According to PBE, Pd3CuSn4 (10-10) (P-3m1) (7.1 Å thick film) has a surface energy of 0.8 J/m2.

At the PBE level, Ta (111) (Im-3m) (6.6 Å thick film) (remark: doubtful: it includes the strain energy of another functional's geometry) shows a surface energy of 2.8 J/m2. In experiments on Ta (bcc, Im-3m), the mean surface energy is 2.9 J/m² (value for 0 K).

According to LDA, the (11-20) surface of MgScGaO4 (R3m) (4.9 Å film) (remark: doubtful: it includes the strain energy of another functional's geometry) has a surface energy of 1.5 J/m2.

According to PET-OMat-S (machine-learned potential), α′-CoFe (110) (6.0 Å thick film) has a surface energy of 2.3 J/m2.

According to PBE+D3(BJ), 2H-GaAs (11-20) (10.2 Å thick film) (remark: doubtful: it includes the strain energy of another functional's geometry) has a surface energy of 0.7 J/m2. Experiment gives GaAs (zinc-blende, F-43m) a surface energy of 0.86 J/m² ((110) face).

At the PBEsol level, CoPd2Ni (110) (Pmm2) (6.4 Å thick film) shows a surface energy of 1.9 J/m2.

At the PBE level, the (010) surface of Nb2WCN2 (Amm2) (7.3 Å film) (remark: doubtful: it includes the strain energy of another functional's geometry) shows a surface energy of 2.9 J/m2.

At the PET-OMat-S (machine-learned potential) level, NiCo2SiGe (11-20) (P-6m2) (3.8 Å thick film) shows a surface energy of 1.5 J/m2.

According to PBE, the (010) surface of SiO2 (Pna21) (17.8 Å film) has a surface energy of 1.9 J/m2. When SiO2 (phase not stated) is measured, the mean surface energy is 0.287 J/m² (surface free energy in vacuo).

At the PBEsol level, rock salt YN (110) (Fm-3m) (3.4 Å thick film) shows a surface energy of 1.8 J/m2.

At the rigid-ion Morse (force field) level, ZrO2 (100) (Pca2_1) (8.0 Å thick film) (remark: doubtful: the cells may differ in a second way, such as a distortion that only some of them made, so their differences needn't come from the stated change) shows a surface energy of 2.1 J/m2. Measurements on ZrO2 (amorphous) find a mean surface energy of 0.7 J/m² (surface enthalpy, derived from calorimetric data).

At the PBE level, B11 TiCu (001) (17.5 Å thick film) (remark: doubtful: it includes the strain energy of another functional's geometry) shows a surface energy of 2.5 J/m2.